First-principles data

Nb2CBr2 (P-3m1) / rev-vdW-DF2 / magnetization M: 0.00 μB/atom
SrIr2Ga3 (P6/mmm) / r²SCAN / magnetization M: 0.00 μB/atom
PbZn4HfO8 (C2/m) / r²SCAN / magnetization M: 0.00 μB/atom
BaAl2Te4 (Cccm) / GGA-PBE / magnetization M: 0.00 μB/atom
LaEuY3N5 (R3m) / r²SCAN (remark: the magnetic order is undecided) / magnetization M: 0.00 μB/atom
AgBa2O3 (Immm) / r²SCAN / magnetization M: 0.00 μB/atom
MnCrS2Cl (Pnma) / r2SCAN+rVV10 / magnetization M: 0.00 μB/atom
CsLiBe2As2 (P-3m1) / r2SCAN+rVV10 / magnetization M: 0.00 μB/atom
Na2RuTaO6 (R3) / r²SCAN / magnetization M: 0.00 μB/atom
Ra2AcSbO6 (R3) / r2SCANh / magnetization M: 0.00 μB/atom
KBiS2 (R-3m) / HSEsol / magnetization M: 0.00 μB/atom
Ni3Sn4 (C2/m) / GGA-PBE / magnetization M: 0.00 μB/atom
ZrBr2 (P-1) / r2SCAN+rVV10 / magnetization M: 0.00 μB/atom
CsK2As (Fm-3m) / HSE06 / magnetization M: 0.00 μB/atom
HfTi2N3I3 (Pmmn) / r2SCAN+rVV10 / magnetization M: 0.00 μB/atom
MgMo3S4 (P-1) / r²SCAN / magnetization M: 0.00 μB/atom